Simulation summary

Crystal & Case & Method & Remark & Result \\
\hline
clean Ta(110) surface & surface Ta atom (bonded to 10 Ta, and to F of the adsorbate; level with the adsorbate-free surface's top heavy atom; one of 5 alike) beside reacted SiF4 (split into F3Si (on Ta) and F (on Ta)), coverage = 0.81/nm2 & PBEsol ΔSCF on r2SCAN+rVV10 geometries & its lab check passed, but had no case like this; other products may be lower & Ta 4f7/2 core-level binding energy relative to E$_{F}$ (calibrated against one experimental peak) 22.19 eV; Ta 4f7/2 BE shift from the substrate signal 0.62 eV \\
bare cubic TaN(100), distorted & surface Ta atom (bonded to 5 N, and to C of the adsorbate; 0.4 Å below the adsorbate-free surface's top heavy atom; one of 2 alike) beside intact adsorbed W(CO)6, coverage 0.65 per nm² & r2SCAN ΔSCF on r2SCAN+rVV10 geometries & its lab check passed, but had no case like this; the thin slab distorts; the surface is metastable, as it has a lower form; a lower magnetic state wasn't used; the slab is probably too thin, so it may be 0.4 eV off; its calibration, in a metal, may not carry over & Ta 4f7/2 core-level binding energy relative to E$_{F}$ (calibrated against one experimental peak) 23.53 eV \\